Calculated properties

Cu4SnSiS6 (space group Cm) / WC (remark: doubtful: it includes the strain energy of another functional's geometry) / energy of mixing ΔE_mix (reference states: Cu2SiS3 and Cu2SnS3, both in space group Cmc21): 7.364 meV per atom